Calculated properties

Within transition-state theory on optB88-vdW//r2SCAN+rVV10, the reaction Mo(NtBu)2(NMe2)2 → Mo(NtBu)2(NMe2)* + NMe2* (Mo(NtBu)2(NMe2)2 = bis(tert-butylimido)bis(dimethylamido)molybdenum) at a full inhibitor layer of pyridine (bound by pyridine → C5H4N* + ½ H2; 4.6 per nm²) on bare Mo(110) (1.54 nm² cell, gas at 10 Pa) (remark: not checked against measurements; from a constrained structure, not a true saddle; the final products' energy is unknown; with estimated vibrations) is found to have a log10 of the net rate per site in s⁻¹ at 150 °C, ignoring competing reactions of -48.5, a log10 of the net rate per site in s⁻¹ at 250 °C, ignoring competing reactions of -40.6 and a log10 of the net rate per site in s⁻¹ at 350 °C, ignoring competing reactions of -35.3.